HSE predicts that a complex of C on the O site and Si on the Zr site in baddeleyite (ZrO2) (charge -1, spin 1/2, on the O site with 4 Zr at a mean 2.21 Å, about C1 symmetry, nucleus: Zr with 6 O at 2.04 to 2.30 Å and 1 C at 2.38 Å, 2.38 Å from the atom with the most spin) (remark: this charge is never the stable one; the isotropic part is numerically unsure by about 3 MHz; the isotropic part lacks core polarization) has a principal ⁹¹Zr hyperfine value (smallest in size) of -51.0 MHz, a principal ⁹¹Zr hyperfine value (middle in size) of -52.8 MHz and a principal ⁹¹Zr hyperfine value (largest in size) of -84.9 MHz.